The point defect V_Ga (q = 0) (site 1 of 3) in AlGa3As4 (Cm, no. 8) (32-atom cell, from the pure elements) was studied in GGA-PBE (remark: doubtful), where its ΔEf equals 3.17 eV.
Within r²SCAN, the (11-20) CdSiNSb surface (P3m1, no. 156) (7.8 Å film) is found to have a calculated minimum direct band gap of 1.304 eV.
AlGa3N2P2 (P3m1) was studied in GGA-PBE, where its average DOS within approximately ±0.4 eV of the Fermi level equals 0.077 states/eV per atom.
Within GGA-PBEsol, a (0001) film of Gd2O3 (about 12 Å thick, with S for the outermost O) is found to have an electron affinity of 5.58 eV.
Sn2Ni2CoS2 (C2/m, no. 12) was studied in r²SCAN, where its average DOS within approximately ±0.4 eV of the Fermi level equals 0.367 states/eV per atom, its spin polarisation in the vicinity of the Fermi level equals -18.19 % and its largest single-site spin moment (m_max) equals 1.107 Bohr magnetons.
Within optB88-vdW, Zn2Hg5Cd3Te10 (P1, no. 1) (remark: doubtful: it includes the strain energy of another functional's geometry) is found to have a ΔE_mix vs. Cm Cd4ZnTe5 and Cm Hg4ZnTe5 of 2.777 meV per atom.
Within r²SCAN, the (001) RhRu surface (C2/m, no. 12) (8.2 Å film) is found to have an average DOS within approximately ±0.2 eV of the Fermi level of 1.339 states/eV per atom.
Within DFT-LDA, the (100) surface of rutile SnO2 (P42/mnm) (7.2 Å film) (remark: doubtful: it includes the strain energy of another functional's geometry) is found to have a surface energy per unit area of 1.53 J m-2.
Within r²SCAN, the (010) SnSiO4 surface (P2_12_12, no. 18) (4.9 Å film) is found to have a calculated minimum direct band gap of 3.664 eV.
Within GGA-PBE, PtPdGeSi (Pmn21) is found to have an a-axis lattice constant of 3.610 Å, a lattice parameter b of 5.742 Å, a c of 6.155 Å, a theoretical density of 10.47 g/cc, a nearest-neighbor distance averaged over all atoms of 2.492 Å and a smallest interatomic separation of 2.440 Å.
A neutral W-on-Mo antisite (next to 6 S) in W2Mo2S7Se (Pm) (24-atom cell) was studied in PBE+D3(BJ), where its mean outward NN displacement Δr around the defect equals 0.001 Å and its largest displacement of a host atom equals 0.006 Å.
Within PBE+D3(BJ), VS2 (P-3m1, no. 164) is found to have an average DOS within approximately ±0.2 eV of the Fermi level of 0.684 states/eV per atom and an average Fermi velocity of 3.409 10⁵ m/s.
Within GGA-PBE, the point defect O_N (site 3 of 4) in AlGa3N4 (Pm, no. 6) (1 in 16) is found to have an a-axis lattice constant of 5.230 Å, a lattice parameter b of 3.209 Å, a c of 5.555 Å, an average distance from the dopant site to its 4 nearest neighbors of 2.040 Å and a per-atom volume change ΔV/V0 of 1.465 %.
the (010) ZrHfO4 surface (P2_1/c, no. 14) (4.8 Å film) was studied in DFT-LDA, where its ionization potential (IP) equals 7.75 eV.
Within PET-OMat-S (machine-learned potential), Pb3HgNa4Li8 (Pm-3m, no. 221) is found to have a GH of 13.72 GPa, a modulus of elasticity (Hill average) of 33.62 GPa, a highest zone-center phonon frequency of the computed cell of 291.7 1/cm, a ΔE_mix vs. Fm-3m Li2NaPb and Fm-3m Li2NaHg of -0.180 meV per atom, a Poisson's ratio (Hill) of 0.225 and a longitudinal sound speed in the polycrystalline material of 2.886 km/s.
Within DFT-LDA, the (010) surface of TaGeSi (Fdd2) (8.7 Å film) is found to have a work function of 4.61 eV.